When NiCN2 [P63/mmc] is calculated with r2SCAN meta-GGA, the largest atomic moment is 1.48 μB, the magnetisation is 0.00 T and the lead of parallel spins over the best other order is -154 meV per magnetic atom.

We ran r²SCAN+U on NaLi2FeF6 [R3] (remark: the magnetic order is undecided) and found that its largest atomic moment is 4.09 μB, its magnetisation is 0.54 T and its lead of parallel spins over the best other order is 0.0 meV per magnetic atom.

We ran r²SCAN+rVV10 on trigonal manganese tribromide [P-31m] and found that its largest atomic moment is 3.91 μB, its magnetisation is 0.43 T, its size of the spin polarisation at Fermi level is 100 % and its lead of parallel spins over the best other order is 4 meV per magnetic atom.

When rhombohedral FeCrO3 [R-3] is calculated with r²SCAN+U, the largest atomic moment is 3.90 μB, the magnetisation is 0.47 T and the lead of parallel spins over the best other order is -143 meV per magnetic atom.